Calculated properties

W2CuRuIr2Rh2 (space group C222) by MS2 (remark: doubtful: it includes the strain energy of another functional's geometry) → heat of formation -0.16 eV/atom
Y2CF2 (space group P-3m1) by r²SCAN (remark: without LO-TO splitting) → highest Γ-point phonon frequency 550 1/cm